DFT results

formula; space group; system; theory; remark; result
zinc- and silicon-codoped wurtzite AlN, with 12.5% and 12.5% of cation sites occupied, respectively; -; zero pressure, single Al36Zn6Si6N48 SQS realization, uniform (no nucleation or domain walls) switching through the layered hexagonal structure; DFT-LDA; not checked against measurements; "ferroelectric switching barrier 250.6 meV per formula unit; end-point energy difference of the switching path (final minus initial) at fixed dopant arrangement -1.3 meV per formula unit; ½ΔP on switching, c-axis component 138.8 μC/cm2"
second intermediate in the aqueous cleavage of the Si-Si bond of Si(SiH3)(SnH3)(OH)-SiH3 (a cluster model of SiGeSn) by F⁻; -; "3 further explicit waters, etchant at 1 mol/L, associative path; at this point: with the bond broken and a new group on the center"; ωB97M-V/SMD//B3LYP-D4; -; "IAO partial charge of the central Si 1.03 e; intrinsic atomic orbital (IAO) charge of the departing silicon -0.23 e; bond order (Wiberg) of the new Si–F linkage 0.58"
reaction cyclo[C(CH2CH3)CH2CH2CH2CH2]* → cyclo[C(CH2CH3)CH2CH2CH2CH]* + H* on Si-terminated NiSi2(111); -; -; harmonic transition-state theory on rev-vdW-DF2; this method missed its lab check on barriers; "log10 of the rate constant of the forward reaction in s⁻¹ at 200 °C -0.5; log10 of the rate constant of the forward reaction in s⁻¹ at 300 °C 2.0; log10 of the rate constant of the forward reaction in s⁻¹ at 400 °C 3.7; base-10 logarithm of the per-site reverse rate constant in s⁻¹ at 300 °C and unit coverages 4.3"
bare rutile SnO2(110); -; ordered monolayer of the thiol C8H18S (R-SH → RS* + H*, R = octyl, H* on a surface anion), molecules packed at 4.66 per nm², 2 to a cell; rev-vdW-DF2; "sensitive to the slab's thickness; the slab's gap closes, so charge may pass between its sides"; "tail gauche bond count 0 per cell; average number of molecule–surface bonds 1 per molecule; average distance from the adsorbate's S to the surface Sn atoms it is bonded to 2.56 angstrom"
reaction of aqueous HF with Si(GeH3)2F-H (a cluster model of SiGe) that breaks the Si-H bond; -; 3 added explicit waters, c(etchant) = 1 mol/L, along the associative path; ωB97M-V/SMD//B3LYP-D4; this method missed its lab check; "ΔG_RC relative to isolated reactants (T = 25 °C) 25.4 kJ/mol; activation free energy ΔG‡ from the isolated reactants to TS1 at 25 °C (H transfer with formation of the Si-F bond) 27.9 kJ/mol; free energy of the adduct intermediate relative to the isolated reactants at 25 °C 25.0 kJ/mol; ΔG‡ of TS2 (Si–H scission with H transfer, 25 °C) measured from the separated reactants 64.5 kJ/mol; G_rel of the product complex (25 °C, reference: infinitely separated reactants) -61.2 kJ/mol"
diamond-cubic Ge; Fd-3m; Al migration by the interstitial mechanism, path: the lowest for long-range travel, charge +1; DFT (PBEsol); the same calculation in r2SCAN missed its lab check; "lowest eigenvalue of the saddle-point elastic dipole tensor relative to the orientation-averaged ground state (positive for lattice expansion) -1.4 eV; second-largest eigenvalue of the migration dipole tensor P_sad − ⟨P_gs⟩, ground state averaged over its orientations, positive sign for dilation 4.9 eV; highest principal value of the activation elastic dipole tensor (saddle point minus orientation-averaged ground state, positive for expansion) 4.9 eV"
neutral complex [CrO2F2] in water; -; T-4 geometry, singlet spin state; B3LYP-D4/C-PCM with no outer waters; -; "length of the Cr–F bond 1.721 angstrom; Cr–O(oxido) bond length 1.548 angstrom"
amorphous InGaZnO4; -; "O atom (bonded to 1 In and 2 Ga; 2.78 Å from the defect) at an O vacancy holding one H (charge +1; as H on metal; the missing O was bonded to 2 Ga and 1 Zn; nearest metals Ga at 1.8 Å, Zn at 1.8 Å, Ga at 2.9 Å, Zn at 3.8 Å and Ga at 3.9 Å)"; LAK on r2SCAN geometries; "such values missed their lab check; a learned potential made the glass"; ¹⁷O quadrupole coupling constant (C_Q) 6.05 MHz
gas-phase EI fragmentation pathway NiOF + e⁻ → NiF + O⁺ + 2e⁻; -; -; PBE0-D3(BJ)//ωB97X-D3(BJ); not checked against measurements; thermodynamic threshold energy at 0 K 17.80 eV
the gas-phase dissociative electron attachment e⁻ + HfOI → HfO + I⁻; -; -; PBE0-D3(BJ)//ωB97X-D3(BJ); not checked against measurements; thermodynamic threshold energy at 0 K 0.02 eV
an isolated pair of neutral Zn and Zr atoms; -; lowest electronic state found, head-on collision, by centre-of-mass energy; scalar-relativistic r2SCAN; "not checked against measurements; r2SCAN's free Zr atom has a configuration that isn't the lowest in CCSD(T)"; "r_min(E = 1 eV) 2.091 angstrom; r_min(E = 3 eV) 1.903 angstrom; r_min(E = 10 eV) 1.623 angstrom; r_min(E = 30 eV) 1.346 angstrom; r_min(E = 100 eV) 1.057 angstrom"
a free-standing (001) film of 5 cation layers cut from monoclinic (P21/c) HfO2; -; bare; PBEsol on r2SCAN+rVV10 geometries; not checked against measurements; "surface energy γ (mean of both faces) 1.69 J m⁻²; excess energy over the monoclinic bulk crystal (space group P21/c) 557.6 meV per cation; abs(E_vac(top face) − E_vac(bottom face)) 0.01 eV"
a Ge dangling bond (backed by three Ge) near the interface of GeO2 on Ge(001); -; 0.9 Å into the Ge from interface 1, total charge -1, reaction: Ge-H + H in a bond of the channel → bare Ge + H2; HISS + transition-state theory with a kT/h prefactor; "one path at one site in one model; the bonds that change differ from those named; not checked against measurements"; "decadic logarithm of the forward rate constant in 1/s, corrected for zero-point energy, at 125 °C 5.7; decadic logarithm of the forward rate constant in 1/s, corrected for zero-point energy, at 400 °C 8.8; log10 of the ZPE-corrected reverse rate constant in s⁻¹ at 125 °C -8.5; log10 of the ZPE-corrected reverse rate constant in s⁻¹ at 400 °C 0.5"
aqueous complexation reaction [Cu(H2O)6]2+ + C2H6O2 = [Cu(C2H6O2)(H2O)5]2+ + H2O; -; ligand, in any protonation state: ethylene glycol; ωB97M-V/C-PCM//B3LYP-D4 with no outer waters; the same calculation in ωB97M-V/SMD missed its lab check; log10 of the complex formation constant at 25 °C 0.7
reaction cyclo[C(CCH2)CCCHCH]* → CH2CC(C)CHCHC* on Ni/Si-terminated NiSi(111); -; -; optB88-vdW//rev-vdW-DF2; not checked against measurements; energy of reaction with all species adsorbed separately 1.12 eV
Si(OSiH3)3-Cl + HF2⁻ (aqueous Si–Cl cleavage, cluster model of residual Cl in SiO2); -; 3 added explicit waters, c(etchant) = 1 mol/L, along the associative path; LC-ωPBE-D3(BJ)/SMD//B3LYP-D4; "this method missed its lab check; the change with temperature is unreliable"; base-10 logarithm of the per-bond Eyring rate in s⁻¹ at 80 °C and an etchant concentration of 1 mol L⁻¹ 3.7
gas-phase dissociative electron attachment e⁻ + TeCl(NHMe) → Te(NHMe)⁻ + Cl; -; -; r2SCAN-D4//ωB97X-D3(BJ); not checked against measurements; thermodynamic threshold energy at 0 K 1.28 eV
LiRuGa2; Fm-3m; r2SCAN structure; LAK + Boltzmann transport with a constant mean free path; not checked against measurements; "three-axis average of the transverse orbital MR at a field-mean free path product of 100 T nm 0.40 %; three-axis average of the transverse orbital MR at a field-mean free path product of 1000 T nm 16 %; relative resistivity change from orbital motion in a longitudinal magnetic field, averaged over three axes at Bℓ = 100 T nm 0.22 %; relative resistivity change from orbital motion in a longitudinal magnetic field, averaged over three axes at Bℓ = 1000 T nm 7.5 %"
Si0.5Ge0.5(100)-(2×1), with one H on each dimer atom; -; band of the antisymmetric deformation of CH3 bonded to N (11 modes per cell) at the reacting site after the step Si-H* + Hf(NMe2)4 → Si-Hf(NMe2)3* + HNMe2, 1.2 nm² cell; rev-vdW-DF2; "not checked against measurements; one random arrangement of the alloy; the product may have lower forms"; I_IR per cell (E ⊥ surface) 16 km/mol
distorted, bare (100) slab of cubic TaN; -; reacted SiHCl3 (split into Cl2HSi (on Ta) and Cl (on Ta)), 0.65 nm⁻² coverage; r2SCAN on r2SCAN+rVV10 geometries; "the thin slab distorts; the surface is metastable, as it has a lower form; other products may be lower"; Φ (with adsorbate) 3.76 eV
CH3CH(CH2)NCHCNC(CH2)CH3* ⟶ CH3CH(CH2)NCHCNC(CH2)CH2* + H* at the Ni-terminated (100) facet of δ-phase Ni2Si (lattice constants b < a < c); -; -; harmonic transition-state theory on rev-vdW-DF2; this method missed its lab check on barriers; "log10 of the rate constant of the forward reaction in s⁻¹ at 200 °C 4.0; log10 of the rate constant of the forward reaction in s⁻¹ at 300 °C 5.5; log10 of the rate constant of the forward reaction in s⁻¹ at 400 °C 6.5; base-10 logarithm of the per-site reverse rate constant in s⁻¹ at 300 °C and unit coverages 7.5"
polar orthorhombic (Pca21) Hf0.5Zr0.5O2 with Ca on 3.12% of the cation sites and compensating vacancies on 1.56% of the O sites; -; (111) film at -2% biaxial strain, one quasi-random Zr16Hf15CaO63 cell; r2SCAN meta-GGA; not checked against measurements; "unit-cell dimension a 5.221 angstrom; cell length b 5.026 angstrom; c-axis lattice parameter 5.069 angstrom"
Co at the Ir(111)/α-quartz SiO2(0001) coincidence interface with O-terminated SiO2; -; substituting for Ir 0.7 Å from the interface plane, one solute atom per 0.83 nm², matched at 13:4 surface cells, rotated by 13.9°, SiO2 strained by -0.4% and -0.4%; r2SCAN meta-GGA; "not checked against measurements; an idealized interface, with no sites tried inside the SiO2; the partner has distorted"; solute binding energy relative to a substitutional site in bulk Ir, negative if bound -0.72 eV
Gd-doped wurtzite Al0.75Sc0.25N with Gd on 2.08% of cation sites; -; zero pressure, single Al35Sc12GdN48 SQS realization, uniform (no nucleation or domain walls) switching through the layered hexagonal structure; r2SCAN meta-GGA; "the same calculation in r2SCAN+rVV10 missed its lab check; real films switch at far lower fields"; "homogeneous-switching coercive field from the path's steepest slope, forward 19.1 MV/cm; E_c,int from the path's maximum slope, backward direction 18.2 MV/cm"